{"compound": "S-decorated O vacancy near the interface of amorphous Al2O3 on amorphous InGaZn4O7", "system": "0.1 Å into the amorphous Al2O3 from interface 1", "method": "HISS", "remark": "one site in one model; a metastable level in HSE06; includes a wider rearrangement of the stack; the same calculation in HSE06 missed its lab check", "defect level (+1/0) above E_V of a-InGaZn4O7 [eV]": 1.23}
{"compound": "interstitial H atom in the vicinity of the a-HfO2/a-InGaZn4O7 interface", "system": "3.4 Å into the amorphous InGaZn4O7 from interface 1, bonded to 1 O at charge +1, bonded to 2 Zn at charge -1", "method": "HSE06", "remark": "one site in one model; one charge is only metastable; a charge may be bound only by the small cell; this method missed its lab check", "defect level (+1/0) above E_V of a-InGaZn4O7 [eV]": 5.43, "(+1/0) charge transition level below the CBM of amorphous InGaZn4O7 [eV]": -2.96, "defect level (+1/0) above E_V of a-HfO2 [eV]": 5.13, "(+1/0) charge transition level below the CBM of amorphous HfO2 [eV]": 0.43}